Simulation summary

When a neutral Te vacancy (next to 3 Cd and 3 Pb) in Pb<sub>2</sub>CdSeTe<sub>2</sub> (P3m1) (pure-element reservoirs, 24-atom supercell) is calculated with LDA (remark: doubtful: it includes the strain energy of another functional's geometry), the energy of formation is 2.05 eV. When a neutral H vacancy (site 4 of 4) in H<sub>4</sub>MnPO<sub>5</sub>F (P-1) (pure-element reservoirs, 24-atom supercell) is calculated with rVV10, the energy of formation is 1.04 eV. We ran PET-OMat-S (machine-learned potential) on a neutral Al vacancy (next to 8 Al, 3 Nb and 1 Ti) in TiNbWAl9 (Cm) (36-atom cell, from the pure elements) and found that its energy of formation is 2.03 eV. We ran HSE06 on a neutral Ga-on-Zr antisite in Zr4ZnGa (I422) (24-atom cell, from the pure elements) (remark: doubtful: it includes the strain energy of another functional's geometry) and found that its energy of formation is 0.34 eV. When a neutral Co vacancy (site 2 of 2) in MoCo<sub>6</sub>Al (P-6m2) (pure-element reservoirs, 24-atom supercell) is calculated with r²SCAN (remark: doubtful), the energy of formation is 1.56 eV. We ran PBEsol on a neutral Ru-on-Ge antisite in Ru4Zn2GaGe (P4/mmm) (32-atom cell, from the pure elements) and found that its energy of formation is 2.00 eV. When the neutral Ni self-interstitial in NiCdF<sub>6</sub> (R-3) (pure-element reservoirs, 32-atom supercell) is calculated with MS2 (remark: doubtful: it includes the strain energy of another functional's geometry), the energy of formation is -2.86 eV. When a neutral Th vacancy in Rb2ThPbS4 (P2/m) (32-atom cell, from the pure elements) is calculated with r²SCAN, the energy of formation is 10.32 eV. We ran PET-MAD-S 1.6 (machine-learned potential) on a neutral Hf vacancy in Hf<sub>6</sub>TiN<sub>7</sub> (R-3) (pure-element reservoirs, 28-atom supercell) and found that its energy of formation is 1.66 eV. We ran HSE06 on a neutral O interstitial in InAlSe2 (R3m) (28-atom cell, from the pure elements) (remark: doubtful: it includes the strain energy of another functional's geometry) and found that its energy of formation is -2.18 eV. We ran PBEsol on a neutral O vacancy in Ba<sub>2</sub>CePtO<sub>6</sub> (Fm-3m) (pure-element reservoirs, 40-atom supercell) and found that its energy of formation is 3.11 eV. We ran optPBE-vdW on a neutral N interstitial in W2Ir3Zn (P4/mmm) (24-atom cell, from the pure elements) (remark: doubtful: it includes the strain energy of another functional's geometry) and found that its energy of formation is 1.27 eV. We ran PBEsol on a neutral Cu vacancy in Ag<sub>2</sub>Cu (P4/mmm) (24-atom host supercell, Ag-rich regime) and found that its energy of formation is 0.90 eV. We ran SevenNet-l3i5 (machine-learned potential) on a neutral C vacancy in Zr<sub>4</sub>InC<sub>2</sub>S (P-6m2) (pure-element reservoirs, 32-atom supercell) and found that its energy of formation is 2.22 eV. When a neutral Pt vacancy in LaPt<sub>2</sub>Al<sub>3</sub> (P6/mmm) (pure-element reservoirs, 36-atom supercell) is calculated with HSE06 (remark: doubtful: it includes the strain energy of another functional's geometry), the energy of formation is 2.57 eV. When a neutral Cr vacancy in CrCo3 (P4/mmm) (32-atom cell, Co-rich) is calculated with PET-OMat-S (machine-learned potential), the energy of formation is 2.23 eV.